DFT results

monoclinic PtCo2 [No. 12], ISPIN = 1; LDA (remark: doubtful: it includes the strain energy of another functional's geometry); E − E(FM start): 124.2 meV per Co atom
Sn3GeSe4 [R3m]; WC (remark: doubtful: the gap is so narrow that the bands may be crossed or inverted); calculated band gap: 0.1 eV
tetragonal C8H32N4O16P4 [No. 82], pressure: 4 GPa; DD-r²SCANH; calculated direct gap Eg,dir: 10.25 eV
SnHgSe2, sheet; LDA (remark: doubtful); EA: 4.6 eV
Mg2SSe [I41/amd]; TM (remark: doubtful: it includes the strain energy of another functional's geometry); E_form: -1.4 eV atom⁻¹
tetragonal AuLiRb2H6 [No. 139]; MACE-MPA-0 (machine-learned potential); Voigt–Reuss–Hill shear modulus: 10.79 GPa; Young's modulus (Voigt–Reuss–Hill average): 26.19 GPa; C11: 29.75 GPa; C12: 9.85 GPa; C13: 8.29 GPa; C33: 25.30 GPa
tetragonal Ti2SrYbO6 [No. 121], pressure: 4 GPa; MACE-MPA-0 (machine-learned potential); volume: 11 A^3/atom
monoclinic Al2Ga4AsSb5 [No. 5]; PBEsol; E_form: -0.2 eV atom⁻¹
NbCo2Fe [P4/mmm]; rVV10 (remark: not the ground state); density of states within about 0.2 eV of the Fermi energy: 0.874 states/eV per atom; average Fermi velocity: 3.098 10⁵ m/s; degree of spin polarisation around EF: -23.53 %; Voigt–Reuss–Hill shear modulus: 72.25 GPa; Young's modulus (Voigt–Reuss–Hill average): 192.4 GPa; C11: 247.2 GPa
monoclinic C24H16S2 [No. 4]; TASK; calculated band gap: 2.1 eV
tetragonal SnIn6Ag [No. 123]; MACE-MPA-0 (machine-learned potential); volume: 26 A^3/atom
tetragonal Cd2ZnFe3 [No. 123]; PBEsol; Voigt–Reuss–Hill shear modulus: 57.84 GPa; Young's modulus (Voigt–Reuss–Hill average): 151.6 GPa; C11: 256.2 GPa; C12: 55.78 GPa; C13: 104.9 GPa; C33: 162.9 GPa